DFT results

An ordered monolayer of the carboxylic acid C12H25NO2 (R-COOH → RCOO* + H*, R = 11-aminoundecyl, H* on a surface anion) on adsorbate-free anatase TiO₂(101) (grafting density 3.45 molecules/nm², 2 per simulation cell) was studied in BEEF-vdW on rev-vdW-DF2 geometries (remark: this kind of calculation missed its lab check; such changes were mostly too negative), where its change in work function after coating, taken as the vacuum-level step with band bending neglected equals -0.99 eV.